Calculated properties

A Ga atom (bonded to 4 O at 1.82 to 1.86 Å) in amorphous InGaZnO$_4$ quenched at 3 K/ps (melt-quench model no. 4, without defects) was studied in HSE06 on r2SCAN geometries (remark: such values missed their lab check; a learned potential made the glass; the sign means little, as η is near 1), where its NQCC C_Q for Ga-71 equals -15.0 MHz.
Within LAK on r2SCAN geometries, a Ga atom (bonded to 5 O at 1.87 to 2.06 Å) in amorphous In-Ga-Zn-O (In:Ga:Zn = 1:3:2) (melt-quench model no. 3, without defects) (remark: such values missed their lab check; a learned potential made the glass) is found to have a NQCC C_Q for Ga-71 of -14.7 MHz.